TaIrCo in P63/mmc, (10-10) surface, 14.6 Å film by HISS+SOC -> vacuum work function 3.49 eV
V$_3$Co$_7$(1 0 0) surface in C2/m, 18.6 Å thick layer by HSE06 hybrid DFT (remark: doubtful: the cells may be in different spin or electronic states, so their differences needn't come from the stated change) -> vacuum work function 3.75 eV
CaLaCuGa, (110)-oriented film, thickness: approx. 10 Å by HISS -> vacuum work function 3.01 eV
La$_2$Rh$_2$Au(1 0 0) surface in P4/mbm, 11.1 Å thick layer by r²SCAN+D3(BJ) -> vacuum work function 2.86 eV
La3RhAu, (110) film, about 12 Å thick (on the ordered crystal's own axes), with Lu for the outermost La by HSE06 hybrid DFT -> vacuum work function 3.06 eV
Ag2Cu3Al2 in C2/m, (001) surface, 13.8 Å film by vdW-DF2 -> vacuum work function 4.61 eV
La$_5$NS$_4$(0 1 0) surface in R$\bar{3}$m, 7.9 Å thick layer by BLYP -> vacuum work function 1.46 eV
La$_3$Te$_2$S(10$\bar{1}$0) surface in P$\bar{3}$m1, 11.2 Å thick layer by HSE06 hybrid DFT -> vacuum work function 3.18 eV
Fe2O3, (100) film, about 10 Å thick, with Co for the outermost Fe by GGA-PBEsol -> vacuum work function 4.98 eV
VMoSi(10$\bar{1}$0) surface in P$\bar{6}$2m, 11.5 Å thick layer by r²SCAN+SOC -> vacuum work function 4.59 eV
Ir$_3$Zn$_2$(10$\bar{1}$1) surface in R$\bar{3}$m, 4.7 Å thick layer by GGA-PBEsol -> vacuum work function 4.94 eV
Au$_2$ZnAl$_2$(0 1 0) surface in Pmmn, 6.5 Å thick layer by GGA-PBEsol -> vacuum work function 4.60 eV